We ran rev-vdW-DF2 on cyclo[CCCH(O)CHCHCH](ads) on Ru(10-11) and found that its minimum adsorbate–surface O–Ru distance is 2.05 Å, its minimum adsorbate–surface C–Ru distance is 2.06 Å, its d(O–C) in the adsorbate is 1.46 Å and its d_max(C-C) within the adsorbate is 1.54 Å.